Formula	Case	Method	Remark	log10 of the reactive sticking coefficient at 300 °C, neglecting site blocking by the layer
the reaction CpH* → (Cp)* + H* on Rh(111) precovered with 7.9 CO per nm²	1.01 nm² cell	harmonic transition-state theory on r2SCAN+rVV10//rev-vdW-DF2	the same calculation in rev-vdW-DF2 missed its lab check on clean surfaces' barriers; any barrier to entering the layer is left out; the slab's lower magnetic state isn't used	0.0
MoO₂Br₂* → MoOBr₂* + O* on Mo(110) precovered with 5.3 Br/nm²	1.12 nm² of surface per periodic cell	harmonic transition-state theory on RPBE//rev-vdW-DF2	the saddle has no imaginary mode on a rigid slab; the layer rearranges into a higher form than its reference, and a lower one may exist; may be too fast, as any rise to the separated fragments isn't counted	0.0
RuO₃* → RuO₂* + O* on Ru(0001) precovered with 5.9 N/nm²	1.02 nm² of surface per periodic cell	harmonic transition-state theory on optB88-vdW//rev-vdW-DF2	the same calculation in rev-vdW-DF2 missed its lab check on clean surfaces' barriers; any barrier to entering the layer is left out	0.0